Simulation summary

Formula  Symmetry  System  Method  Remark  Result
In5GaAs2Sb4  C2  biaxial ε∥ = +1.5%, (001) plane  r2SCAN  -  longest distance from As to its first shell of neighbours 2.725 Å; strain normal to the (001) plane -1.248 %
InAl3N2P2  Cm  at the lattice parameters of InAl3N2As2  optB88-vdW  -  density of states within about 0.2 eV of the Fermi level 0.061 states/eV per atom
In2SbSe  P4/mmm  -  WC  -  density of states within about 0.2 eV of the Fermi level 0.330 states/eV per atom
PdAu3N  Pm-3m  -  PBEsol  -  energy of formation 0.6 eV per atom
InGa4AsSb4  R3m  -  r²SCAN+D3(BJ)  -  density of states within about 0.2 eV of the Fermi level 0.032 states/eV per atom
FrGaO2  I-42d  (001) in-plane biaxial strain of -3.6%, no out-of-plane cell relaxation  PBEsol  -  energy relative to the unstrained cell 28.70 meV/atom; mean in-plane stress, positive in tension -7.747 GPa
Al5N2P2As  R3m  -3% strain along [1-100], no Poisson relaxation  r2SCAN  -  lowest optical phonon at the zone centre (negative if imaginary) 57.14 cm⁻¹
MgHgGe2As3P  P1  -  r2SCAN  -  lowest optical phonon at the zone centre (negative if imaginary) 44.95 cm⁻¹
Mg4ZnGa  I422  -  PET-OMat-S (machine-learned potential)  -  volume 20 Å³ per atom
AlPS3Se  P1  biaxial ε∥ = +1.6%, (001) plane  PBEsol  -  lowest optical phonon at the zone centre (negative if imaginary) 75.28 cm⁻¹; mean electronic relative permittivity 5.777; long-wavelength refractive index (mean over directions) 2.404
BaNiSn3  I4mm  -  PBEsol  -  resistivity times mean free path, ρλ (along c) 24.52 10⁻¹⁶ Ω m²
CrAlGa3  R-3m  -  HSE06  -  bulk modulus 102 GPa
Y2Ir6B  Fm-3m  -  HSEsol  -  density of states within about 0.2 eV of the Fermi level 0.330 states/eV per atom
Na2Li4AsSb  Pmm2  -  PET-MAD-S 1.6 (machine-learned potential)  -  bulk modulus 20 GPa
Ta4CN  C2/m  -  GAM  doubtful: it includes the strain energy of another functional's geometry  energy of formation -0.4 eV per atom
Sn2ZrSe6  R-3  -  HSE06+D3(BJ)  -  energy of formation -0.7 eV per atom